Computed values

At the optB88-vdW//rev-vdW-DF2 level, SiH2Cl2 adsorbed on Si-terminated IrSi(011) (axes b < a < c) precovered with 5.1 F per nm² (1.57 nm² cell) (remark: the same calculation in rev-vdW-DF2 missed its lab check on clean surfaces; it may split as it lands) shows an adsorption energy, with more negative values meaning stronger binding of -0.72 eV.

At the RPBE//rev-vdW-DF2 level, atomically adsorbed chlorine on CH3-covered NiSi2(111) (Si-terminated, initial CH3 coverage 3.5/nm²) (A = 1.15 nm²) (remark: the same calculation in rev-vdW-DF2 missed its lab check on clean surfaces) shows an adsorption energy, with more negative values meaning stronger binding of -3.12 eV and an E_ads − E_ads(clean surface), positive if weaker of 0.09 eV.

According to RPBE//rev-vdW-DF2, CH3 adsorbed on Rh(211) precovered with 2.8 CH2CHCH2 per nm² (1.07 nm² cell) (remark: the same calculation in rev-vdW-DF2 missed its lab check on clean surfaces) has an adsorption energy, with more negative values meaning stronger binding of -1.14 eV and an E_ads − E_ads(clean surface), positive if weaker of 0.74 eV.

At the HSE06-D3//r2SCAN+rVV10 level, SiH3(NMe2) adsorbed on bare Si(111), with adatoms and rest atoms (2×2) (coverage 0.65 per nm², intact) (remark: the same calculation in r2SCAN+rVV10 missed its lab check; at best metastable, as a reacted form is lower in r2SCAN+rVV10) shows an E_ad (negative values indicate attraction to the surface) of -1.43 eV.